Simulation summary

* Rh3W (P63/mmc, No. 194), In substitutional on Rh, on 1 of 18 sublattice sites: MACE-MPA-0 (machine-learned potential) substitution energy E_sub 1.26 eV
* ordered Mg0.5Zn0.5SnAs2 (I-4, No. 82), In substitutional on Sn (site 1 of 2), on 1 of 10 sublattice sites: HSE06 substitution energy E_sub 0.51 eV
* GaSBr (Pmn21, No. 31), Al substitutional on Ga, on 1 of 8 sublattice sites: LDA (remark: doubtful: it includes the strain energy of another functional's geometry) substitution energy E_sub -1.04 eV
* V2Hf2C3 (C2/m, No. 12), Zr substitutional on Hf, on 1 of 10 sublattice sites: r2SCAN substitution energy E_sub 0.09 eV
* α-quartz GeO2 (P3121), Ni substituting for Ge, 1 in 9: HSE06 substitution energy E_sub 5.09 eV
* Pt3RhSr2Si4 (P-4m2, No. 115), La substitutional on Sr, on 1 of 8 sublattice sites: HSE06 substitution energy E_sub -1.36 eV
* PdCr3N (R-3m, No. 166), Sn substitutional on Pd, on 1 of 7 sublattice sites: PET-OMat-S (machine-learned potential) (remark: not the ground state) substitution energy E_sub 0.44 eV
* scheelite-type YVO4 (I41/a), Te substituting for Y, 1 in 4: HSE06 substitution energy E_sub 9.11 eV
* Pb5Ba3 (Cmcm, No. 63), Ga substitutional on Pb (11-fold site), on 1 of 20 sublattice sites: MACE-MPA-0 (machine-learned potential) substitution energy E_sub 0.12 eV
* ordered Ge0.375Si0.625 (I-42m, No. 121), Ga substitutional on Ge (site 1 of 2), on 1 of 12 sublattice sites: LDA (remark: doubtful: it includes the strain energy of another functional's geometry) substitution energy E_sub 0.54 eV
* In3Pd12Pt (P4/mmm, No. 123), Cd substitutional on In (site 1 of 2), on 1 of 6 sublattice sites: PET-OMat-S (machine-learned potential) substitution energy E_sub 0.80 eV
* RhSrGeSi2 (I4mm, No. 107), As substitutional on Si, on 1 of 10 sublattice sites: r2SCAN+SOC (remark: doubtful: it includes the strain energy of another functional's geometry) substitution energy E_sub -0.28 eV